MgO in Fm-3m, Ga on Mg's site next to interstitial H, charge +1, spin 1/2, about C4v symmetry, nucleus: Mg with 6 O at 2.08 to 2.12 Å, 4.46 Å from the atom with the most spin, mean of 4 alike | hybrid DFT (HSE06) (remark: this charge is never the stable one; the isotropic part lacks core polarization) | smallest-magnitude principal value of the ²⁵Mg hyperfine tensor -3.03 MHz | ²⁵Mg principal hyperfine coupling constant of intermediate magnitude -3.04 MHz | largest-magnitude ²⁵Mg A-tensor eigenvalue -3.85 MHz